We ran r²SCAN on Ir2Ni4In2C [P4/mmm] and found that its lattice parameter along the a axis is 3.950 Å and its unit-cell edge length c is 7.411 Å.

We ran GGA-PBEsol on a neutral C interstitial in Mo3Cr2N5 [P-6m2] (40-atom cell) and found that its N(E) within ~0.4 eV of E_F is 0.610 states/eV per atom.

When a (010)-oriented In₂N₃Sc surface [Immm] (7.0 Å film) is calculated with SCAN+rVV10 (remark: doubtful: it includes the strain energy of another functional's geometry), the surface energy per unit area is 1.18 J/m².

We ran r²SCAN on aluminum-site gallium in ordered Hf₀.₅Ti₀.₅Al₂ [F4̄3m] (1 in 32) and found that its N(E) within ~0.4 eV of E_F is 0.370 states/eV per atom.

When the (100) surface of Sr3BiS4 [I4/mmm] (15.0 Å film) is calculated with r²SCAN, the mean nearest-neighbor separation is 2.889 Å, the z_max − z_min of the slab's atomic positions is 12.21 Å and the shortest nearest-neighbor distance is 2.577 Å.

We ran HSE on ordered Pd₃Al₀.₅In₀.₅ [Fm3̄m] and found that its E_f is -0.66 eV per atom.

We ran HSE on a (112̄0)-oriented Cu₂Ga₂MgSc surface [P3̄m1] (8.5 Å film) and found that its N(E) within ~0.2 eV of E_F is 0.371 states/eV per atom.

When PdSiSr [P2₁3] is calculated with HSE, the N(E) within ~0.4 eV of E_F is 0.231 states/eV per atom.